SrTa2S5O (Cm) was studied in GGA-PBEsol (remark: doubtful: the cell and its end members may not have kept one structure), where its mixing energy relative to SrTa2O6 and SrTa2S6 in the P-31m structure equals -13.53 meV atom⁻¹.